Computed values

BaMgZnGa in R3m, No. 160 by DFT (r2SCAN) => dNN(Mg–Zn) 2.72 Å, dNN(Mg–Ga) 2.74 Å, dNN(Ba–Zn) 3.52 Å
CsKO in R3m by r2SCAN+rVV10 => formation enthalpy -1.16 eV atom⁻¹
C20H14BrClN2O2 in P-1, No. 2 by r2SCAN+SOC => Eg (r2SCAN+SOC) 2.62 eV
BaAl2Si2 in Pnma, No. 62 by DFT (r2SCAN) => L* 78, CIELAB a* -1, b* value -2, chroma in the CIE L*a*b* colour space 2